Computed values

* amorphous Si3N4 with 4.3 NH2 and 4.3 NH per nm², Cl atom (bonded to Al; one of 3 alike) of intact adsorbed AlCl3, coverage 0.86 per nm²: r2SCAN on r2SCAN+rVV10 geometries (remark: one small patch, and a learned potential made the glass; the surface is metastable, as it has a lower form) ground-state Bader charge of Cl -0.82 e, atoms-in-molecules (AIM) charge on Cl with the core vacancy present and its charge counted 0.01 e, Bader electron gain ΔN of the adsorbate in response to core ionization (overestimates the transferred charge) 0.10, spread of the Cl 2p3/2 initial-state shifts across like atoms (highest minus lowest) 0.49 eV